{"formula": "MnPt7", "sg": "I4/mmm, no. 139", "case": "+0.5% [110] uniaxial strain", "xc": "r2SCAN meta-GGA", "net moment [μB/atom]": 0.67}
{"formula": "MgZn2WN4", "sg": "I-42m", "xc": "r2SCAN meta-GGA", "mean electron mass [m_e]": 0.65}